{"formula": "orthorhombic Bi2TiO5", "sg": "No. 36", "xc": "r2SCAN+rVV10, without spin-orbit coupling, at 300 K", "electron effective mass for density of states calculations [m_e]": 0.67, "density of states effective mass of holes mdh [m_e]": 2.23}
{"formula": "FeCo3Al2", "sg": "P-3m1", "xc": "revTPSS", "theoretical energy gap [eV]": 0.0}